HISS predicts that a V_Ge center in the near-interface region of SiO$_{2}$-on-Si$_{0.5}$Ge$_{0.5}$(001) with Si$_{0.5}$Ge$_{0.5}$ strained in plane to Si (at a depth of 4.9 Å in the Si$_{0.5}$Ge$_{0.5}$ from interface 2, with 2 Ge + 2 Si as nearest neighbors) (remark: one site in one model; a nearby site is lower; a lower state of another sort isn't counted; the defect moves or rebonds away from this site; not converged with the cell's size; the same calculation in HSE06 missed its lab check) has an ε(-1/-2) − E$_{VBM}$, Si$_{0.5}$Ge$_{0.5}$ of 0.61 eV. r²SCAN gives the (112) symmetric tilt grain boundary about the [1$\bar{1}$0] axis in θ-CuAl$_{2}$, with Ni replacing Cu (1.21 at/nm² of solute) (remark: may include another fault beside the boundary; a lower structure may exist) a nearest-neighbor Ni-Al distance (shortest) of 2.40 Å, a nearest-neighbor Ni-Cu distance (shortest) of 2.54 Å and a change in grain boundary normal expansion with respect to the clean boundary of -0.02 Å. r²SCAN predicts that Na on Cd's site at the Cd core of the 30° Shockley partial in CdTe (F-43m) (Burgers vector 1/6⟨112⟩, line along ⟨110⟩, glide plane (111), core structure: glide set, unreconstructed, one defect per 18.5 Å of line) (remark: this method missed its lab check in Si; includes the potential of a charged line, which depends on the cell) has a segregation energy to the dislocation with E$_{F}$ at VBM + 0.36 eV, sign chosen so that positive means attraction of 0.69 eV and a segregation energy to the dislocation with E$_{F}$ at VBM + 1.12 eV, sign chosen so that positive means attraction of 0.69 eV. HSE06 predicts that a complex of calcium replacing aluminum and lithium replacing aluminum in wurtzite AlN (charge 0, spin 1/2, about C1 symmetry, nucleus: N with 1 N at 1.39 Å, 2 Al at 1.99 to 2.01 Å, 1 Li at 2.04 Å and 1 Ca at 2.48 Å, with the most spin) has an a$_{iso}$(¹⁴N) of 17.4 MHz, a ¹⁴N anisotropic hyperfine constant b (A∥ = a + 2b) of 21.5 MHz, a spin-up minus spin-down electron count in the atom's Voronoi cell of 0.407 electrons, a site-projected net spin of s character (PAW sphere) of 0.011 electrons and an integrated p spin density inside the atomic PAW sphere of 0.274 electrons. PBEsol predicts that the band of the antisymmetric C-H stretch of CH3 bonded to Al (10 modes per cell) at the reacting site after the step O-SiMe3* + Al2Me6 → O-Al2Me5* + SiMe4 (earlier: SiMe3(NMe2) binds at O-H and loses NMe2 as HNMe2) on OH-terminated α-Al$_{2}$O$_{3}$(0001) with 15.3 bridging OH nm⁻² (A$_{cell}$ = 1.4 nm²) (remark: the product may have lower forms) has an average length of the stretching bonds of 1.106 Å. rev-vdW-DF2//r2SCAN+rVV10 predicts that the etch step (*Cl)2(*PH)GaCl → the surface without it + GaCl3(g) (GaCl3 leaving; once the site has reacted with 3 HCl) on clean (110) surface of GaP (A = 1.25 nm² per surface cell) (remark: not checked against measurements) has a reaction energy including product desorption of 1.60 eV. HSE06 gives a complex of tungsten replacing indium and the gallium vacancy in Ga1 In1 O4 Zn1 (No. 10) (ordered cation arrangement, at the In site with 6 O nearest neighbours, mean distance 2.19 Å, net magnetization 1 μB in charge state +1 and 0 μB in charge state 0, metastable structure in charge state +1) (remark: the same atoms are lower as another defect; the carrier changes its orbital on the way; from an extrapolated curve; such barriers missed their lab check, and real ones can be far lower) a classical h⁺ capture barrier (CCD curve crossing, q$_{initial}$ = 0) of 0.00 eV. r2SCAN+rVV10 on rev-vdW-DF2 geometries gives an ordered monolayer of the thiol C7H8S (R-SH → RS* + H*, R = benzyl, H* on a surface anion) on clean rutile TiO$_{2}$(110) slab (2.61 × 10¹⁴ molecules/cm², 1 per cell) (remark: this kind of calculation missed its lab check; sensitive to the slab's thickness; such changes were mostly too negative) a coating-induced vacuum level shift without band bending of -0.52 eV. r2SCAN+rVV10 + harmonic transition-state theory on rescaled r2SCAN geometries and vibrations gives chlorine hopping between interstitial positions in Si2 Ta1 (No. 180) (direction of maximum diffusivity, which lies in the (001) plane) (remark: not checked against measurements; one saddle of the network is mostly a move of host atoms, with an assumed prefactor; most of the impurity would be trapped at vacancies, so a measured diffusivity would be lower) a log₁₀[D(100 °C)/(m² s⁻¹)] of -17.7, a log₁₀[D(400 °C)/(m² s⁻¹)] of -12.8, a log₁₀[D(800 °C)/(m² s⁻¹)] of -10.6, an activation energy for diffusion from the Arrhenius slope at 400 °C of 0.80 eV and a log₁₀ of the diffusivity prefactor in m²/s at 400 °C of -6.8. optB88-vdW on rev-vdW-DF2 geometries predicts that an ordered monolayer of the alkyne C8H6 (Si-H* + R-C≡CH → Si-CH=CHR*, R = phenyl) on Si(110), with one H on each top Si atom (remark: not checked against measurements; a small difference, which magnifies errors) has a ΔE$_{rxn}$ per additional molecule for a coverage change from 3.19 to 4.79 nm⁻² (exothermic if negative) of -2.7 eV. r²SCAN gives rutile GeO$_{2}$ (P42/mnm) with Zr/(Zr+Ge) = 4.17% (1.5×10²¹ cm⁻³) (periodic array of neutral dopants, at the undoped r2SCAN lattice, site symmetry mmm) (remark: not checked against measurements) an interatomic distance from Zr averaged over its first nearest neighbors (1NN) of 2.035 Å, a shortest Zr nearest-neighbor distance of 2.035 Å, a longest bond distance from Zr to its first coordination shell of 2.036 Å, a magnitude of the Zr off-centring from the lattice site of 0.00 Å and a mean nearest-neighbour distance at the substitution site in the pristine host of 1.888 Å. r²SCAN gives an O atom (bonded to 2 In and 2 Zn; 2.59 Å from the defect) at interstitial H (charge -1; as H on metal; nearest metals Zn at 1.7 Å, Zn at 1.7 Å, Zn at 2.1 Å, In at 3.4 Å and Zn at 3.5 Å) in amorphous In-Zn-O with In:Zn = 1:1 (remark: such values missed their lab check; a learned potential made the glass; usually not the lowest form at this charge; includes a lasting rearrangement of the glass) a ¹⁷O quadrupolar coupling constant C_Q of -3.33 MHz and an asymmetry parameter η of the electric field gradient tensor of 0.19. harmonic transition-state theory on optB88-vdW//rev-vdW-DF2 predicts that HCl* dissociation to Cl* + H* on Al-terminated ZrAl$_{3}$(110) (D0₂₃ structure) (remark: the same calculation in rev-vdW-DF2 missed its lab check on barriers) has a log10 k$_{fwd}$ (s⁻¹) at 200 °C of 11.5, a log10 k$_{fwd}$ (s⁻¹) at 300 °C of 11.5, a log10 k$_{fwd}$ (s⁻¹) at 400 °C of 11.5, a 300 °C reverse rate constant per site at unit coverages, log10(k/s⁻¹) of -3.5 and a log10 of the reaction probability per gas-surface collision at 300 °C of -0.3. PBE0-D3(BJ)//ωB97X-D3(BJ) predicts that the gas-phase dissociative ionization e⁻ + BCl2(hfac) → BCl(hfac) + Cl⁺ + 2 e⁻ (hfac: hexafluoroacetylacetonato) (remark: not checked against measurements) has a thermodynamic energy threshold E$_{thr}$ at 0 K of 15.51 eV. r2SCAN+rVV10 predicts that the Bi_n cluster (n = 6) adsorbed on a 1T-phase PtSe$_{2}$ monolayer (no reaction with the surface) (remark: this method missed its lab check) has an E$_{upright}$/heaped − E$_{flat}$ of -1.95 eV. r2SCAN-D4//ωB97X-D3(BJ) gives the gas-phase protolysis Sc(CH3O)Br2 + CH3OH → Sc(CH3O)2Br + HBr (remark: the same calculation in ωB97M-V missed its lab check on transition metals' reaction enthalpies) a Δ$_{r}$H(298 K) of 29.0 kJ mol⁻¹.